At the DFT-r2SCAN level, the (110) surface of Ta6Ru5Rh in C2/m (8.1 Å film) shows a work function of 4.2 eV. According to DFT-r2SCAN, the point defect Sn(Ga) (site 4 of 7) in monoclinic ordered Ga0.875Al0.125P0.25Sb0.75 in Cm (substituted fraction x = 1/21) has a substitution energy of 0.8 eV. According to DFT (LDA), cubic YAu5 in F-43m has a density of states within about 0.4 eV of the Fermi level of 0.482 states/eV per atom. According to MACE-MPA-0 (machine-learned potential), orthorhombic ScTiIr in Pnma (remark: without LO-TO splitting) has a top optical phonon of 241 cm⁻¹. At the DFT-HSE06 level, cubic ordered Sr0.5Ca0.5Y2O4 in F-43m shows an energy of formation of -3.5 eV per atom. According to DFT-HSE06, the point defect Au(Al) in 211 MAX phase Nb2AlC (substituted fraction x = 1/8) has a density of states within about 0.4 eV of the Fermi level of 0.333 states/eV per atom. According to r2SCAN+SOC, orthorhombic La3Al4 in Immm has a volume of 28 Å³ per atom. According to DFT-PBEsol, the point defect As(Se) (next to 3 Cr and 1 Ni) in tetragonal InCr4NiSe8 in I-4m2 (substituted fraction x = 1/16) (remark: doubtful) has a lattice constant a of 7.339 Å, a lattice constant c of 10.38 Å, a mean distance from the doped site to its 4 nearest neighbours of 2.408 Å and a change in volume per atom of -1.209 %. At the HLE17 level, a (110)-cut slab of Hf3RuZn2 (ca. 9 Å thick) shows a theoretical band gap of 0.0 eV. At the TASK level, the (110) surface of NbIr8 in I4/mmm (17.4 Å film) shows a theoretical band gap of 0.0 eV. According to DFT (LDA), monoclinic Fe3Ni7 in C2/m has a density of states within about 0.2 eV of the Fermi level of 0.875 states/eV per atom, a spin polarisation near the Fermi level of -62.58 % and a largest spin moment on one atom of 2.835 μB. According to TASK, the point defect Rb(Ba) (4-fold site) in monoclinic LiBa2ReN4 in P21/m (substituted fraction x = 1/8) has a net spin moment of the cell of 1 μB and a largest spin moment on one atom of 0.154 μB.